{"formula": "monoclinic VMnSe5", "sg": "P2_1/m, No. 11", "case": "in the NbMnSe5 lattice", "xc": "r2SCAN+rVV10", "magnetic moment per atom [μB per atom]": 0.57}
{"formula": "CoAg6", "sg": "R-3m", "xc": "vdW-DF-C09", "magnetic moment per atom [μB per atom]": 0.23}
{"formula": "tetragonal Fe2PtAlC", "sg": "P4/mmm, No. 123", "xc": "MS-PBEl", "remark": "doubtful: the cell isn't fully relaxed", "magnetic moment per atom [μB per atom]": 0.67}
{"formula": "Cr2MoMnO8", "sg": "Cm", "xc": "PBEsol", "magnetic moment per atom [μB per atom]": 0.61}
{"formula": "orthorhombic VO2", "sg": "Cmcm, No. 63", "case": "(001) biaxial strain, ε = +0.75%", "xc": "HSE06", "magnetic moment per atom [μB per atom]": 0.33}
{"formula": "monoclinic GdScCu4", "sg": "P2_1/m, No. 11", "xc": "r2SCAN", "magnetic moment per atom [μB per atom]": 1.24}
{"formula": "tetragonal ScAgCu2F8", "sg": "I-4, No. 82", "case": "(001) biaxial strain, ε = +3.6%", "xc": "LDA+U", "magnetic moment per atom [μB per atom]": 0.17}
{"formula": "cubic CrIn", "sg": "Fd-3m, No. 227", "xc": "mBEEF", "magnetic moment per atom [μB per atom]": 0.00}
{"formula": "hexagonal Cd2WVN4", "sg": "P-6m2, No. 187", "xc": "LDA", "magnetic moment per atom [μB per atom]": 0.04}
{"formula": "tetragonal ErAgTe2", "sg": "P-42_1m, No. 113", "case": "under 1 GPa", "xc": "HSE06", "magnetic moment per atom [μB per atom]": 0.75}
{"formula": "full-Heusler ZrCo2Ga", "sg": "Fm-3m", "case": "+2% biaxial strain in the (001) plane", "xc": "LDA", "magnetic moment per atom [μB per atom]": 0.09}
{"formula": "tetragonal TiFe2Al", "sg": "P4/mmm, No. 123", "case": "(100) biaxial strain, ε = -1.5%", "measured": "unstrained TiFe2Al (phase not stated): saturation moment per atom 0.0275 μB (4.2 K)", "xc": "r2SCAN", "magnetic moment per atom [μB per atom]": 0.18}